r²SCAN+rVV10 run on ZrO2 (polar orthorhombic Pca2₁) doped with Ca on 3.12% of the cation sublattice and charge-balanced by vacancies on 1.56% of O sites, on a (001) polar-phase template at -2% epitaxial strain, in its own energetically favored orientation, one Zr31CaO63 quasirandom configuration finished: effective coordination number of Ca = 5.9, mean bond length of Ca = 2.298 Å, effective coordination number of Zr = 6.6, mean bond length of Zr = 2.141 Å, effective coordination number of O = 3.4, mean bond length of O = 2.142 Å
harmonic transition-state theory on r²SCAN+rVV10//rev-vdW-DF2 run on CH2C(C)NH2* → CH2CC* + NH2* on the Mo/N-terminated β-Mo2N(001) surface (remark: the same calculation in rev-vdW-DF2 missed its lab check on barriers; the program warned about an electronic state) finished: log10 of the forward rate constant in s⁻¹ (200 °C) = 2.8, log10 of the forward rate constant in s⁻¹ (300 °C) = 4.8, log10 of the forward rate constant in s⁻¹ (400 °C) = 6.2, log10 of the backward rate constant in s⁻¹ (300 °C, per site at unit coverages) = 0.1
r²SCAN on r²SCAN+rVV10 geometries run on bare Mo(110), surface Mo atom (bonded to 10 Mo, and to C and Si of the adsorbate; 0.1 Å above the adsorbate-free surface's top heavy atom) beside reacted SiMe3(NMe2) (split into C4H12NSi (on Mo) and CH3 (on Mo)), coverage 0.89 per nm² (remark: other products may be lower) finished: Bader charge of Mo (ground state) = 0.17 e, Bader charge of Mo (with the core hole, counting its charge) = -0.28 e
PBEsol (partly with r²SCAN force constants) + T-matrix and Boltzmann transport run on wurtzite AlN in P63mc, P on Al's site, charge +2, no free-carrier scattering, 1e20 defects/cm³, averaged over directions (remark: the same calculation in r2SCAN missed its lab check on dopants that give free carriers; the defect's scattering is probably a little low) finished: lattice thermal conductivity at 200 K = 416 W/(m K), lattice thermal conductivity at 400 K = 164 W/(m K), lattice thermal conductivity at 600 K = 104 W/(m K)